amorphous InGaZnO4 (cooled at 270 K/ps), Zn atom (neighbours O at 1.93, 1.96, 2.17 and 2.38 Å; H at 1.66 Å; nearest metal In at 2.65 Å; 1.66 Å from the defect) at an O vacancy holding one H (charge -1; as H on metal; the missing O was bonded to 1 In, 1 Ga and 1 Zn; nearest metals Zn at 1.6 Å, In at 2.0 Å, Ga at 2.5 Å, Zn at 3.1 Å and Zn at 3.5 Å); DFT (r2SCAN) (remark: not checked against measurements; a learned potential made the glass; it may ionize in a larger cell; metals trap two of the electrons, and in HSE06 such forms are almost never as stable as charge +1; includes a lasting rearrangement of the glass; without the cell's charged background, about 0.2 eV higher per unit of positive charge; with the core hole its sign may differ); initial-state Zn 1s core-level binding energy shift relative to the Zn average in the defect-free film 0.65 eV; initial-state contribution to the Zn 1s binding energy shift, referenced to the same atom with no defect present 0.88 eV
Al2O3 on (001)-oriented Ge, model's 60 O atoms bonded to three Al in the amorphous Al2O3 in a stack; PBEsol on HSE06 geometries (remark: atoms' shifts narrowly missed their lab check; one small model of the interface); ⟨ΔE_B⟩ of O 1s (initial state, zero at the mean line inside the amorphous Al2O3) -0.03 eV; lowest initial-state O 1s BE shift with respect to the average line position inside the a-Al2O3 -1.04 eV; highest initial-state contribution to the oxygen 1s binding-energy shift relative to the mean line inside the a-Al2O3 0.86 eV
TiSi2 in Fddd, C_i migration; r²SCAN+rVV10 on rescaled r²SCAN geometries (remark: not checked against measurements; the barrier for three-dimensional diffusion is at rougher settings); migration energy for three-dimensional diffusion excluding zero-point energy 1.11 eV; ZPE-corrected 3D migration barrier (ZPE from r2SCAN) 1.10 eV
β-Si3N4 in P63/m, Mg_Si defect, charge 0, spin 1, about Cs symmetry, nucleus: N with 2 Si at 1.73 Å and 1 Mg at 2.02 Å, 3.09 Å from the atom with the most spin; hybrid DFT (HSE06); smallest-magnitude principal value of the ¹⁴N hyperfine tensor -6.19 MHz; ¹⁴N principal hyperfine coupling constant (middle by magnitude) -6.40 MHz; largest-magnitude principal value of the ¹⁴N hyperfine tensor 44.2 MHz; part of the ¹⁴N hyperfine constant a_iso due to core-electron spin polarization -16.6 MHz
rutile TiO2 in P42/mnm, Cu_Ti defect, charge -1, spin 1, about D2h symmetry, nucleus: Ti with 6 O at 1.92 to 2.04 Å, 3.52 Å from the atom with the most spin, mean of 4 alike; r²SCAN on HSE06 geometries; integrated spin magnetization in the atom's Voronoi volume 0.002 electrons
N2 adsorbed on Si(100)-(2×1), with one Cl on each dimer atom, coverage 0.85 per nm², intact; r²SCAN+rVV10; distortion energy of the surface on adsorption 0.00 eV; distortion energy of the adsorbate, E_dist,ads 0.00 eV; interaction energy of the strained adsorbate and surface in the distortion/interaction analysis -0.09 eV; nonlocal dispersion component of E_ads -0.07 eV; ΔE_ZPE on adsorption 0.01 eV; maximum adsorbate vibrational wavenumber (harmonic approximation) 2425 cm^-1
wurtzite AlN with Mg on 16.7% of the cation sites and Hf on 16.7% of the cation sites, (0001) film at -1% biaxial strain, one quasi-random Al32Mg8Hf8N48 cell; HSE06 on r²SCAN+rVV10 geometries (remark: this method missed its lab check); theoretical energy band gap (counting any defect levels) 3.46 eV
gas-phase reaction InH2(iPr) → InH2 + iPr; a collision-limit estimate on PBE0-D3(BJ) (remark: not checked against measurements); log10 of an upper bound on the high-pressure rate constant in s⁻¹ at 200 °C -5.1; log10 of an upper bound on the high-pressure rate constant in s⁻¹ at 300 °C -1.1; log10 of an upper bound on the high-pressure rate constant in s⁻¹ at 400 °C 1.8
the aqueous oxidation of the Ge-H bond of GeH(GeH3)2-H (a cluster model of germanium) by H2O2 with HF, 3 further explicit waters, etchant at 1 mol/L, its parts already together, one-step oxidation; ωB97M-V/SMD//B3LYP-D4 (remark: this method missed its lab check); reactant-complex free energy at 25 °C, referenced to the free reactants 23.1 kJ mol⁻¹; ΔG of the product complex vs. separated reactants (25 °C) -353.3 kJ mol⁻¹
non-crystalline In–Ga–Zn oxide with [In]:[Ga]:[Zn] = 1:3:2, H atom (neighbours Ga at 1.53 Å (which has 3 O); nearest O at 2.53 and 2.70 Å) at an O vacancy holding one H (charge -1; as H on metal; the missing O was bonded to 3 Ga; nearest metals Ga at 1.6 Å, Ga at 1.8 Å, Ga at 2.1 Å, Ga at 3.4 Å and Ga at 3.6 Å); HSE06 on r²SCAN geometries (remark: such values missed their lab check, which had only other elements; a learned potential made the glass; metals trap two of the electrons, and in HSE06 such forms are almost never as stable as charge +1); ²H NMR quadrupolar coupling parameter C_Q 0.084 MHz; electric field gradient asymmetry parameter 0.02
W(110) (clean surface), Si2Cl6 adsorbed on a full inhibitor layer of (dimethylamino)trimethylsilane (bound by SiMe3(NMe2) → SiC5H14N* + ½ H2; 2.0 per nm²), less one molecule per cell,, cell footprint 1.48 nm², gas pressure set to 10 Pa; transition-state theory on rev-vdW-DF2//r²SCAN+rVV10 (remark: not checked against measurements; its electronic state is in doubt; with estimated vibrations); log10(equilibrium coverage) of the molecularly adsorbed species at 400 °C, as a fraction of sites and with reactions neglected -7.9
non-crystalline In–Ga–Zn oxide with [In]:[Ga]:[Zn] = 4:2:3, Ga atom (with a share of the trapped electrons; neighbours O at 1.88, 1.93 and 1.94 Å; nearest metal Zn at 2.46 Å; 3.49 Å from the defect) at interstitial H (charge -1; as a hydroxyl; nearest metals In at 2.3 Å, In at 2.5 Å, Zn at 2.5 Å, In at 2.6 Å and In at 2.8 Å); DFT (r2SCAN) (remark: a learned potential made the glass; metals trap two of the electrons, and in HSE06 such forms are almost never as stable as charge +1); defect-induced increase in the s-electron population of the atom's sphere 0.12
surface reaction of acac ligands with adsorbed HCOOH to adsorbed Hacac and HCOO on Rh(111), Hacac: acetylacetone (enol), acac: acetylacetonate; rev-vdW-DF2 (remark: not checked against measurements); reaction energy at infinite separation of the adsorbed species -0.51 eV
amorphous form of In2O3, In atom (bonded to 5 O; to 6 O without the defect; 2.50 Å from the defect) at interstitial H (charge -1; as H on metal; nearest metals In at 1.8 Å, In at 2.3 Å, In at 2.5 Å, In at 2.5 Å and In at 3.2 Å); DFT (r2SCAN) (remark: not checked against measurements; a learned potential made the glass; usually not the lowest form at this charge; without the cell's charged background, about 0.2 eV higher per unit of positive charge; with the core hole its sign may differ); initial-state In 1s core-level binding energy shift relative to the In average in the defect-free film -0.06 eV; initial-state contribution to the In 1s binding energy shift, referenced to the same atom with no defect present 0.09 eV
BH3/Cu(111), clean surface, 1.14 intact molecules per nm²; r²SCAN+rVV10; distortion energy of the surface on adsorption 0.07 eV; distortion energy of the adsorbate, E_dist,ads 0.73 eV; interaction energy of the strained adsorbate and surface in the distortion/interaction analysis -2.49 eV; nonlocal dispersion component of E_ads -0.19 eV; ΔE_ZPE on adsorption 0.04 eV; maximum adsorbate vibrational wavenumber (harmonic approximation) 2266 cm^-1
non-crystalline In–Ga–Zn oxide with [In]:[Ga]:[Zn] = 3:2:1, H atom (neighbours Ga at 1.67 Å (which has 4 O), Ga at 1.70 Å (4 O); nearest O at 2.23 and 2.38 Å) at an O vacancy holding one H (charge -1; as H on metal; the missing O was bonded to 2 In and 2 Ga; nearest metals Ga at 2.0 Å, In at 2.1 Å, In at 2.2 Å, Ga at 2.2 Å and In at 3.5 Å); LAK on r²SCAN geometries (remark: such values missed their lab check, which had only other elements; a learned potential made the glass; metals trap two of the electrons, and in HSE06 such forms are almost never as stable as charge +1); ²H NMR quadrupolar coupling parameter C_Q 0.062 MHz; electric field gradient asymmetry parameter 0.74